Computed values

the reaction Mo((CH3)3CN)(N(CH3)2)2* → Mo((CH3)3CN)(N(CH3)2)* + N(CH3)2* on Mo(110) | harmonic transition-state theory on optB88-vdW//rev-vdW-DF2 (remark: the same calculation in rev-vdW-DF2 missed its lab check on barriers) | log10(k_1/s⁻¹), forward step, T = 200 °C 6.8 | log10(k_1/s⁻¹), forward step, T = 300 °C 7.9 | log10(k_1/s⁻¹), forward step, T = 400 °C 8.6 | log₁₀(k_−1/s⁻¹), reverse step, per site with θ = 1 for each reacting adsorbate, T = 300 °C 4.2
conversion of surface-bound Al(CH3)3 and RuCl2(CO)3 into surface-bound Al(CH3)3Cl and RuCl(CO)3 on Ru(0001) | harmonic transition-state theory on RPBE//rev-vdW-DF2 (remark: only an estimate, as no saddle converged; further bonds break past the saddle) | log10 of the forward reaction rate per site in s⁻¹ at unit coverages and 200 °C 5.4 | log10 of the forward reaction rate per site in s⁻¹ at unit coverages and 300 °C 6.6 | log10 of the forward reaction rate per site in s⁻¹ at unit coverages and 400 °C 7.4